DFT results

LiUN<sub>2</sub> in #141
functional: DFT-r2SCAN
calculated density: 8.47 g/cm^3
energy above the convex hull of competing phases: -55 meV per atom
energy of cohesion: 5.58 eV atom⁻¹

MgRh2Ge in I4/mmm
functional: DFT-r2SCAN
calculated density: 9.05 g/cm^3
energy above the convex hull of competing phases: 10 meV per atom
energy of cohesion: 4.75 eV atom⁻¹
total density of states (TDOS) at E<sub>F</sub>: 0.34 per eV per atom

CsRaBaPt in #156
functional: r2SCAN+rVV10
calculated density: 5.03 g/cm^3
energy of cohesion: 3.14 eV atom⁻¹
total density of states (TDOS) at E<sub>F</sub>: 0.687 per eV per atom

GaIn3As2Sb2 on InAs at +0.8% strain, cation first
functional: DFT-PBEsol
barrier layer strain (absolute value): 1.02 %

BaIr<sub>2</sub>Sn<sub>2</sub>(100) surface in #129
functional: DFT-PBE
work function: 3.62 eV

SrGa<sub>4</sub> in #139
functional: DFT-r2SCAN
magnetization M: 0.00 μB/atom

β-zinc diphosphate in #12
functional: DFT-r2SCAN
calculated density: 4.28 g/cm^3
energy above the convex hull of competing phases: 10 meV per atom
energy of cohesion: 4.87 eV atom⁻¹
lab value: Zn2P2O7 (α, C2/c): density = 4.1 g/cm³ (directly measured density)

H–Si–CH2–Si–CH3 dimers at +1% strain
functional: DFT-PBE
ΔE(strain + steric): 0.44 eV per dimer
ionization potential (IP): 3.85 eV

Si: silicon with 1 As and 1 Sb added, and 3 Si removed, in charge state −1, structure 8d05f1
functional: our DFT code (PBEsol)
E − E<sub>start</sub>: -0.83 eV

NaMg<sub>5</sub>O<sub>5</sub>F in #123
functional: DFT-r2SCAN
cell volume per atom: 9.7 Å³/atom

Cs<sub>3</sub>ScICl<sub>5</sub> in #9
functional: DFT-HSE06
theoretical direct band gap: 4.78 eV

LaCu2P2 in I4/mmm, no spin
functional: r2SCAN+rVV10
formation energy per atom: -0.85 eV atom⁻¹

Ni<sub>3</sub>VS<sub>4</sub> in #215
functional: DFT-PBE
cell volume per atom: 18.4 Å³/atom

Ca<sub>26</sub>MgO<sub>27</sub> in #225
functional: DD-RSH-CAM
theoretical VBM–CBM gap: 7.15 eV

TiIr in P4/mmm
functional: DFT-r2SCAN
formation energy per atom: -0.93 eV atom⁻¹

Ca3Be4Zn2As6 in C2/m
functional: r2SCAN+rVV10
cell volume per atom: 18.5 Å³/atom

10 µm thick 2H-C with a doping concentration of 5×10¹⁵ cm⁻³
functional: VASP (mBJ)
breakdown voltage: 2450 V
field at which the electron impact ionization coefficient reaches 10⁴ cm⁻¹: 6.21 MV/cm
threshold energy for hole-initiated impact ionization: 7.21 eV

LaZrSb in I4/mmm
functional: r2SCAN+rVV10
formation energy per atom: -0.96 eV atom⁻¹

pyrochlore bismuth pyrotitanate
functional: DFT-r2SCAN
calculated density: 7.56 g/cm^3
energy above the convex hull of competing phases: 56 meV per atom
energy of cohesion: 5.45 eV atom⁻¹

Rb<sub>2</sub>LiVO<sub>4</sub> in #36
functional: DFT-r2SCAN
calculated density: 3.61 g/cm^3
energy above the convex hull of competing phases: -21 meV per atom
energy of cohesion: 4.83 eV atom⁻¹

SrLu<sub>2</sub>O<sub>4</sub> (strontium lutetium oxide) in #227
functional: DD-r2SCANH with spin-orbit coupling
excess of the smallest direct bandgap over the fundamental bandgap at the DD-r2SCANH level: 0.26 eV

Ba<sub>3</sub>Ni<sub>2</sub>F<sub>14</sub> in #12
functional: r2SCAN+U
magnetization M: 0.00 μB/atom

LiAgF<sub>6</sub>(0001) surface in #163
functional: r2SCAN+rVV10
semilocal ionisation potential IP = E<sub>vac</sub> − E<sub>V</sub>: 10.58 eV
electron affinity E<sub>ea</sub> calculated with a semilocal XC functional: 8.57 eV

CrVO4-type indium vanadate
functional: G0W0@r2SCAN
theoretical electronic energy gap E<sub>g</sub> in the G0W0 approximation: 5.35 eV